Calculations on orthorhombic YReB4 (space group No. 55) (r2SCAN-relaxed structure, c < a < b) with r2SCAN + SOC + Boltzmann transport with a constant mean free path (remark: the same calculation in r2SCAN missed its lab check; the mean Hall coefficient's sign depends on the scattering that is assumed) yield an ordinary weak-field Hall coefficient at 295 K (negative if electron-like) (field along a) of 5.73 ×10⁻¹⁰ m³/C, an ordinary weak-field Hall coefficient at 295 K (negative if electron-like) (field along b) of -1.25 ×10⁻¹⁰ m³/C, an ordinary weak-field Hall coefficient at 295 K (negative if electron-like) (field along c) of -1.43 ×10⁻¹⁰ m³/C and an ordinary weak-field Hall coefficient at 295 K (negative if electron-like) (averaged over directions) of 1.02 ×10⁻¹⁰ m³/C. With LAK + Boltzmann transport with a constant mean free path, we obtain for hexagonal TaReSi (space group No. 189) (r²SCAN geometry) (remark: the same calculation in r2SCAN missed its lab check; the mean Hall coefficient's sign depends on the scattering that is assumed; may not be converged) an ordinary weak-field Hall coefficient at 295 K (negative if electron-like) (field along a) of 0.246 ×10⁻¹⁰ m³/C, an ordinary weak-field Hall coefficient at 295 K (negative if electron-like) (field along c) of -0.583 ×10⁻¹⁰ m³/C and an ordinary weak-field Hall coefficient at 295 K (negative if electron-like) (averaged over directions) of -0.030 ×10⁻¹⁰ m³/C. With r2SCAN + Boltzmann transport with a constant relaxation time, we obtain for orthorhombic ScPdGa (space group No. 62) (r2SCAN-optimized geometry with lattice parameters b < a < c) (remark: this method missed its lab check on Hall coefficients for a constant mean free path; a component's sign depends on the scattering that is assumed; so anisotropic that a polycrystal's value can lie far from the mean) an ordinary weak-field Hall coefficient at 295 K (negative if electron-like) (field along a) of 4.99 ×10⁻¹⁰ m³/C, an ordinary weak-field Hall coefficient at 295 K (negative if electron-like) (field along b) of 1.19 ×10⁻¹⁰ m³/C, an ordinary weak-field Hall coefficient at 295 K (negative if electron-like) (field along c) of 0.708 ×10⁻¹⁰ m³/C and an ordinary weak-field Hall coefficient at 295 K (negative if electron-like) (averaged over directions) of 2.30 ×10⁻¹⁰ m³/C. With r2SCAN + SOC + Boltzmann transport with a constant relaxation time, we obtain for φ-AgIn2 (space group I4/mcm) (r2SCAN structure) (remark: the same calculation in r2SCAN missed its lab check on Hall coefficients for a constant mean free path; the mean Hall coefficient's sign depends on the scattering that is assumed) an ordinary weak-field Hall coefficient at 295 K (negative if electron-like) (field along a) of -0.475 ×10⁻¹⁰ m³/C, an ordinary weak-field Hall coefficient at 295 K (negative if electron-like) (field along c) of -1.23 ×10⁻¹⁰ m³/C and an ordinary weak-field Hall coefficient at 295 K (negative if electron-like) (averaged over directions) of -0.726 ×10⁻¹⁰ m³/C. With PBEsol + Boltzmann transport with a constant relaxation time, we obtain for cubic Mg3Ru2 (space group No. 213) (r²SCAN geometry) (remark: the same calculation in r2SCAN missed its lab check on Hall coefficients for a constant mean free path; the mean Hall coefficient's sign depends on the scattering that is assumed) an ordinary weak-field Hall coefficient at 295 K (negative if electron-like) of -0.733 ×10⁻¹⁰ m³/C. Calculations on orthorhombic K4P3 (space group No. 63) (r2SCAN-relaxed structure, a < b < c) with HSE06 + Boltzmann transport with a constant relaxation time (remark: the same calculation in r2SCAN missed its lab check on Hall coefficients for a constant mean free path; without dispersion, so weakly bound layers or chains may lie too far apart; a component's sign depends on the scattering that is assumed; so anisotropic that a polycrystal's value can lie far from the mean; numerically unsure, as it hardly conducts in one direction) yield an ordinary weak-field Hall coefficient at 295 K (negative if electron-like) (field along a) of 123 ×10⁻¹⁰ m³/C, an ordinary weak-field Hall coefficient at 295 K (negative if electron-like) (field along b) of -23.2 ×10⁻¹⁰ m³/C, an ordinary weak-field Hall coefficient at 295 K (negative if electron-like) (field along c) of 5.29 ×10⁻¹⁰ m³/C and an ordinary weak-field Hall coefficient at 295 K (negative if electron-like) (averaged over directions) of 35.1 ×10⁻¹⁰ m³/C. Calculations on orthorhombic YTe3 (space group No. 63) (r2SCAN-relaxed structure, a < c < b) with r2SCAN + Boltzmann transport with a constant relaxation time (remark: this method missed its lab check on Hall coefficients for a constant mean free path; without dispersion, so weakly bound layers or chains may lie too far apart; so anisotropic that a polycrystal's value can lie far from the mean; numerically unsure, as it hardly conducts in one direction) yield an ordinary weak-field Hall coefficient at 295 K (negative if electron-like) (field along a) of -3.51 ×10⁻¹⁰ m³/C, an ordinary weak-field Hall coefficient at 295 K (negative if electron-like) (field along b) of 0.595 ×10⁻¹⁰ m³/C, an ordinary weak-field Hall coefficient at 295 K (negative if electron-like) (field along c) of -6.86 ×10⁻¹⁰ m³/C and an ordinary weak-field Hall coefficient at 295 K (negative if electron-like) (averaged over directions) of -3.26 ×10⁻¹⁰ m³/C. Calculations on trigonal SrAl2H2 (space group No. 164) (r²SCAN geometry) with LAK + Boltzmann transport with a constant relaxation time (remark: the same calculation in r2SCAN missed its lab check on Hall coefficients for a constant mean free path; its Fermi surface is small, so slight doping could change this greatly; the mean Hall coefficient's sign depends on the scattering that is assumed) yield an ordinary weak-field Hall coefficient at 295 K (negative if electron-like) (field along a) of -68.4 ×10⁻¹⁰ m³/C, an ordinary weak-field Hall coefficient at 295 K (negative if electron-like) (field along c) of 216 ×10⁻¹⁰ m³/C and an ordinary weak-field Hall coefficient at 295 K (negative if electron-like) (averaged over directions) of 26.4 ×10⁻¹⁰ m³/C. With r2SCAN + SOC + Boltzmann transport with a constant relaxation time, we obtain for orthorhombic ScPtGa (space group No. 62) (r2SCAN-optimized geometry with lattice parameters b < a < c) (remark: the same calculation in r2SCAN missed its lab check on Hall coefficients for a constant mean free path; a component's sign depends on the scattering that is assumed; so anisotropic that a polycrystal's value can lie far from the mean) an ordinary weak-field Hall coefficient at 295 K (negative if electron-like) (field along a) of 6.26 ×10⁻¹⁰ m³/C, an ordinary weak-field Hall coefficient at 295 K (negative if electron-like) (field along b) of 2.15 ×10⁻¹⁰ m³/C, an ordinary weak-field Hall coefficient at 295 K (negative if electron-like) (field along c) of 1.30 ×10⁻¹⁰ m³/C and an ordinary weak-field Hall coefficient at 295 K (negative if electron-like) (averaged over directions) of 3.24 ×10⁻¹⁰ m³/C. Calculations on triclinic Ta6S (space group No. 2) (r2SCAN-relaxed structure, a < c < b) with HSE06 + Boltzmann transport with a constant relaxation time (remark: the same calculation in r2SCAN missed its lab check on Hall coefficients for a constant mean free path; the mean Hall coefficient's sign depends on the scattering that is assumed) yield an ordinary weak-field Hall coefficient at 295 K (negative if electron-like) (averaged over directions) of -8.55 ×10⁻¹⁰ m³/C. Calculations on cubic Ba4Bi3 (space group No. 220) (r²SCAN geometry) with PBEsol + Boltzmann transport with a constant relaxation time (remark: the same calculation in r2SCAN missed its lab check on Hall coefficients for a constant mean free path; without dispersion, so weakly bound layers or chains may lie too far apart) yield an ordinary weak-field Hall coefficient at 295 K (negative if electron-like) of 54.4 ×10⁻¹⁰ m³/C. Calculations on β′-AgZn (space group Pm-3m) (r2SCAN structure) with LAK + Boltzmann transport with a constant relaxation time (remark: the same calculation in r2SCAN missed its lab check on Hall coefficients for a constant mean free path; the mean Hall coefficient's sign depends on the scattering that is assumed) yield an ordinary weak-field Hall coefficient at 295 K (negative if electron-like) of 0.074 ×10⁻¹⁰ m³/C.